First-principles data

| Crystal | Symmetry | Theory | Net moment [μB per atom] |
|---|---|---|---|
| Mn6Rh5Au | Immm, No. 71 | DFT-r2SCAN | 0.0 |
| Li4Ni5O10 | P-1, No. 2 | r2SCAN+U | 0.0 |
| Ba3Np2O7 | I4/mmm, No. 139 | r2SCAN+U | 0.0 |
| Gd(SH)2Br | P21/m, No. 11 | r2SCAN+rVV10 | 1.2 |
| EuBi3O4Br4 | P4mm | r2SCAN+rVV10 | 0.5 |
| Ti4CoPd3 | P4/mmm, No. 123 | DFT-r2SCAN | 0.1 |
| Ni6IrCu | P4/mmm | DFT-r2SCAN | 0.6 |
| Ba2N2Te | C2/c, No. 15 | r2SCAN+rVV10 | 0.0 |